formula  symmetry  system  theory  remark  result  observed
MnCoNiGe  F-43m  -  DFT-PBEsol  -  heat of formation -0.20 eV per atom  -
GeSc2S2Te2  I-4m2  -  DFT (r2SCAN)  -  V/N 25.2 A^3/atom  -
Ba2BiNbO6  Amm2  -  r2SCAN+rVV10  -  heat of formation -2.66 eV per atom  -
Pb2SSe  R-3m  +1.5% biaxial strain in the (0001) plane, other dimensions held  DFT-PBEsol  -  strain energy per atom 4.482 meV/atom; average in-plane stress (σ<sub>xx</sub> + σ<sub>yy</sub>)/2 (tensile > 0) 1.774 GPa  -
VPt<sub>2</sub>Pd intermetallic  P2<sub>1</sub>/m  -  DFT-PBE  -  V/N 14.9 A^3/atom  -
Sr3Co2O5Cl2  I4/mmm  +2% biaxial strain in the (001) plane  DFT-PBEsol  doubtful  highest spin moment of any atom 1.609 Bohr magnetons; strain energy per atom 5.072 meV/atom  -
half-Heusler ZrNiSn  F-43m  -2% biaxial strain in the (001) plane  DFT-PBEsol  -  lowest zone-center optical phonon frequency (negative if imaginary) 191.9 cm⁻¹  -
CrNiSTe  P3m1  -  DFT-PBEsol  -  V/N 16.0 A^3/atom  -
tetragonal PbTiO<sub>3</sub>  -  ε<sub>biax</sub> = +1.6% in the (110) plane, all other strains zero  DFT-PBEsol  doubtful  average electron effective mass 0.88 m_0  -
SrMn<sub>2</sub>As<sub>2</sub> (strontium manganese arsenide)  P-3m1  -  SevenNet-l3i5 (machine-learned potential)  -  V/N 21.2 A^3/atom  -
TiMoVN<sub>3</sub> (titanium molybdenum vanadium nitride)  Imm2  -  SCAN  -  DOS within ~0.2 eV of E<sub>F</sub> 0.609 states/eV per atom  -
LaAlO3  Imma  +2% uniaxial strain along [001]  DFT-PBEsol  -  longest La–neighbour distance in the first coordination sphere 3.004 Å; average strain perpendicular to the loading direction -0.440 %  -
CoNiAs2  P-3m1  -2.4% uniaxial strain along [11-20]  PET-MAD-S 1.6 (machine-learned potential)  -  V/N 13.6 A^3/atom  -
Cs<sub>2</sub>AuMnCl<sub>6</sub> (cesium gold manganese chloride)  P-3m1  external pressure of 6 GPa  DFT-PBE  -  V/N 24.0 A^3/atom  -
Sr2BiTaO6  Pmm2  at 2 GPa  DFT (r2SCAN)  -  V/N 16.3 A^3/atom  -
CrBr<sub>3</sub> (chromium bromide)  R-3  -  rVV10  -  lattice parameter along the a axis 6.388 Å; c 18.17 Å; mass density 4.525 g cm⁻³; mean nearest-neighbor separation 2.531 Å  a = 6.308 Å (BiI3 type), density 4.68 g/cm³